Within r2SCAN+rVV10, HfIrSiTe6 (Pmn21) is found to have a theoretical density of 7.50 g/cm^3, an energy above the lowest-energy combination of other phases of 200 meV atom⁻¹, a cohesion energy of 4.11 eV/atom and a Fermi-level density of states of 0.38 per eV per atom.
Ag2Zn2O3(O2) (C2) was studied in r2SCAN+rVV10, where its net magnetization equals 0.00 μ_B/atom.
calcite-type AlBO3 (R-3c) was studied in G0W0 with the Bethe-Salpeter equation (from r2SCAN) (remark: estimated for the indirect exciton, with the direct one at 8.28 eV), where its calculated optical gap E_opt from G_0W_0 plus the Bethe-Salpeter equation equals 8.14 eV.
Experimentally, NiFeCrO4 (Fd-3m) has a saturation moment per atom of 0.1 μB (per formula unit, saturation at 0 K, neutron diffraction). NiFeCrO4 (Imma) was studied in DFT-r2SCAN, where its maximum atomic magnetic moment μ_max equals 3.58 μ_B, its μ_0M equals 0.00 T and its energetic preference for ferromagnetism over the lowest-lying alternative ordering equals -205 meV per magnetic atom.
In2Ti2VS6 (P-31m) (j: 0.2, double counting: fixed, bands: pbesol, kelvin: 600) was studied in PBEsol+DMFT at 600 K with J = 0.2 eV and a fixed double counting, paramagnetic, where its DMFT gap in the paramagnetic phase equals 0.0 eV, its correlation-induced mass enhancement calculated with DMFT equals 1.75, its DMFT Sommerfeld coefficient per mole of formula units equals 46.9 mJ/(mol K²), its largest screened local moment along one axis from paramagnetic DMFT equals 1.04 μ_B and its largest instantaneous local magnetic moment along one axis from DMFT equals 1.86 μ_B.
Within DFT-r2SCAN, SrSc3As3 (C2/m) is found to have a net magnetization of 0.00 μ_B/atom.
NdInVN3 (P21/c) was studied in DFT-r2SCAN, where its theoretical density equals 5.92 g/cm^3, its energy above the lowest-energy combination of other phases equals 134 meV atom⁻¹ and its Fermi-level density of states equals 0.15 per eV per atom.
Within r2SCAN+rVV10, GeS4 (P-4) is found to have a net magnetization of 0.00 μ_B/atom.
InCrF6(2-1-16) (R-3) was studied in DFT-r2SCAN, where its surface energy γ equals 0.95 J/m2.
Within DFT-r2SCAN, Y3MoN5 (P21/c) is found to have an average volume per atom of 15.4 Å³ per atom.
Within r2SCAN+U, Cu3InO6 (Cmmm) is found to have a net moment per magnetic atom from an unconstrained noncollinear calculation of 0.00 μ_B.
CoPd2ZrO6 (P1) was studied in r2SCAN+U, where its theoretical density equals 6.74 g/cm^3, its energy above the lowest-energy combination of other phases equals 53 meV atom⁻¹ and its Fermi-level density of states equals 0.13 per eV per atom.
Within DFT-r2SCAN, Y2BeSi2 (Pmm2) is found to have a theoretical density of 4.19 g/cm^3, an energy above the lowest-energy combination of other phases of 16 meV atom⁻¹, a cohesion energy of 5.05 eV/atom and a Fermi-level density of states of 0.39 per eV per atom.
Within DFT-r2SCAN, BaYGe2 (P4/mmm) (remark: the magnetic order is undecided) is found to have a maximum atomic magnetic moment μ_max of 0.17 μ_B, a μ_0M of 0.00 T, an absolute DOS spin polarization at E_F of 0.00 % and an energetic preference for ferromagnetism over the lowest-lying alternative ordering of -2 meV per magnetic atom.
La2Th3 (I4/mmm) was studied in r2SCAN+rVV10, where its enthalpy of formation equals 0.04 eV/atom.
GeTaN3 (R-3) was studied in DFT-r2SCAN, where its average volume per atom equals 10.6 Å³ per atom.
Within PET-MAD, harmonic, on a structure that the potential relaxed and DFT didn't, Ag3SbO3 (P-31m) is found to have a frequency of the softest zone-centre optic mode with a machine-learning interatomic potential (negative when imaginary) of 33 cm⁻¹, a MLIP highest zone-center phonon frequency without the non-analytical correction of 664 cm⁻¹, a lowest phonon frequency at cell-doubling wavevectors from a machine-learning potential (negative if imaginary) of 20 cm⁻¹, a frequency of the most unstable phonon mode with a machine-learned interatomic potential (negative, or 0 if all modes are stable) of 0 cm⁻¹, a maximum phonon frequency (machine-learning potential) of 666 cm⁻¹ and a mean phonon frequency ⟨ω⟩ (MLIP) of 275 cm⁻¹.
TcNi2B2 (Imm2) was studied in DFT-r2SCAN, where its elastic shear modulus equals 86.7 GPa and its Young's modulus equals 236 GPa.
Within r2SCANh, W4O11I2 (C2/c) is found to have an enthalpy of formation of -1.98 eV/atom.
Within DFT-r2SCAN, Co3NiSn2 (P21/m) (remark: the magnetic order is undecided) is found to have a maximum atomic magnetic moment μ_max of 1.95 μ_B, a μ_0M of 0.46 T, an absolute DOS spin polarization at E_F of 27 % and an energetic preference for ferromagnetism over the lowest-lying alternative ordering of -2 meV per magnetic atom.
W2Ga2Al2Si(112) (C2/m) was studied in DFT-r2SCAN, where its surface energy γ equals 1.60 J/m2.
Within DFT-PBEsol, NiGa(210) (P213) (spin polarization neglected) is found to have a workfunction of 4.74 eV.
Within r2SCAN+rVV10, Ti2AsF (P4bm) (remark: the magnetic order is undecided) is found to have a maximum atomic magnetic moment μ_max of 0.68 μ_B, a μ_0M of 0.09 T, an absolute DOS spin polarization at E_F of 21 % and an energetic preference for ferromagnetism over the lowest-lying alternative ordering of 2 meV per magnetic atom.
Within DFT-r2SCAN, WMo2N6 (P-62m) is found to have a theoretical density of 8.95 g/cm^3, an energy above the lowest-energy combination of other phases of 62 meV atom⁻¹ and a cohesion energy of 5.72 eV/atom.